First-principles data

| crystal | case | theory | remark | thermodynamic charge-state transition energy (+1/0) from the valence band top of Al0.25Ga0.75N [eV] |
|---|---|---|---|---|
| substitutional Al on the Si site near the interface of Si3N4 on the polar faces of Al0.25Ga0.75N | d = 1.7 Å into a-Si3N4 from the metal-polar (0001) Al0.25Ga0.75N interface (#1), 4 N nearest neighbours | DFT-r2SCAN | one site in one model; one charge is only metastable; the glass itself may hold the carrier; involves a charge at which the stack's own anions bond to each other; the same calculation in HSE06 missed its lab check | -0.19 |
| interstitial H near the interface of Al2O3 on Al0.25Ga0.75N(0001) | 2.1 Å into the amorphous Al2O3 from interface 2, the N face, (000-1), of Al0.25Ga0.75N against Al2O3, bonded to 1 O at charge +1, bonded to 2 Al at charge -1 | DFT-r2SCAN | one site in one model; one charge is only metastable; the same calculation in HSE06 missed its lab check | 3.58 |
| V_Al near the SiO2/Al0.25Ga0.75N interface on the polar faces of Al0.25Ga0.75N | IF 1, metal-face (0001) Al0.25Ga0.75N against SiO2, depth 5.9 Å in Al0.25Ga0.75N, NN: 4 N | DFT-r2SCAN | one site in one model; a metastable level in HSE06; a broken-symmetry spin state; the same calculation in HSE06 missed its lab check | 0.10 |